transition-state theory on rev-vdW-DF2//r2SCAN+rVV10 run on amorphous TiO2 with 4.1 OH per nm², carrying the product of O-H* + Mo(MeCp)(CO)2(NO) → O-Mo(CO)2(NO)* + MeCpH, reaction Mo(CO)2(NO)* + H2 → Mo(CO)(NO)(H2)* + CO, A = 1.46 nm², P = 10 Pa (remark: not checked against measurements; one patch of a glass that a learned potential made; with estimated vibrations) finished: base-10 logarithm of the per-site net rate in s⁻¹ at 150 °C, assuming no competing reactions = -20.0, base-10 logarithm of the per-site net rate in s⁻¹ at 250 °C, assuming no competing reactions = -15.7, base-10 logarithm of the per-site net rate in s⁻¹ at 350 °C, assuming no competing reactions = -12.8, base-10 logarithm of the per-site net rate in s⁻¹ at 450 °C, assuming no competing reactions = -10.7
transition-state theory on r2SCAN+rVV10 run on clean TiN (100) facet, reaction Ru(tmm)(CO)3 → Ru(tmm)(CO)2* + CO* (Ru(tmm)(CO)3 = tricarbonyl(trimethylenemethane)ruthenium) at a full inhibitor layer of diethyl sulfide (bound by Et2S → C2H5S* + C2H5*; 2.2 per nm²), less one molecule per cell,, A = 1.78 nm², P = 10 Pa (remark: not checked against measurements; from a constrained structure, not a true saddle; the product can fall back, so it assumes a further step that takes 1 s; with estimated vibrations) finished: base-10 logarithm of the per-site net rate in s⁻¹ at 150 °C, assuming no competing reactions = -1.9, base-10 logarithm of the per-site net rate in s⁻¹ at 250 °C, assuming no competing reactions = -4.1, base-10 logarithm of the per-site net rate in s⁻¹ at 350 °C, assuming no competing reactions = -5.6
transition-state theory on rev-vdW-DF2//r2SCAN+rVV10 run on clean WC(0001) (W-terminated), reaction Ru(tmm)(CO)3 → Ru(tmm)(CO)2* + CO* (Ru(tmm)(CO)3 = tricarbonyl(trimethylenemethane)ruthenium), A = 0.88 nm², P = 10 Pa (remark: this method missed its lab check on sticking probabilities; a lower path may exist; the adsorbed molecule has a nearly broken bond; the product can fall back, so it assumes a further step that takes 1 s) finished: base-10 logarithm of the per-site net rate in s⁻¹ at 150 °C, assuming no competing reactions = -2.9, base-10 logarithm of the per-site net rate in s⁻¹ at 250 °C, assuming no competing reactions = -2.2, base-10 logarithm of the per-site net rate in s⁻¹ at 350 °C, assuming no competing reactions = -1.7, base-10 logarithm of the per-site net rate in s⁻¹ at 450 °C, assuming no competing reactions = -1.4
transition-state theory on optB88-vdW//r2SCAN+rVV10 run on clean copper (111) surface, reaction [C3H2N2]H* + Ru(EtCp)2 → [C3H2N2]Ru(EtCp)* + EtCpH (Ru(EtCp)2 = bis(ethylcyclopentadienyl)ruthenium) at a full inhibitor layer of imidazole (bound by imidazole → C3H3N2* + ½ H2; 6.1 per nm²), A = 1.48 nm², P = 10 Pa (remark: not checked against measurements; from a constrained structure, not a true saddle; the final products' energy is unknown; with estimated vibrations) finished: base-10 logarithm of the per-site net rate in s⁻¹ at 150 °C, assuming no competing reactions = -49.2, base-10 logarithm of the per-site net rate in s⁻¹ at 250 °C, assuming no competing reactions = -39.9, base-10 logarithm of the per-site net rate in s⁻¹ at 350 °C, assuming no competing reactions = -33.6